Computed values

rhombohedral CePbAl2O6 (R32, No. 155) by PBE => calculated band gap 0.39 eV
hexagonal TaW2Mo2C5 (P-6m2, No. 187), P-6m2 ordering, 7% unlike pairs by r2SCAN (remark: doubtful: it includes the strain energy of another functional's geometry) => total energy with respect to the P3m1 configuration with 20% unlike-atom pairs -0.478 meV atom⁻¹
GeSe, sheet, +3% biaxial strain in its plane by MS2 => valence band maximum below the vacuum level 4.81 eV
cubic CuNi2O4 (Fd-3m, No. 227), +1.6% equibiaxial strain in (001), other strain components zero by PBEsol (remark: doubtful) => density of states within about 0.4 eV of the Fermi energy 0.577 states/eV per atom, spin polarisation near the Fermi level 25.94 %, direction-averaged in-plane stress σ_ip (positive for tension) 6.357 GPa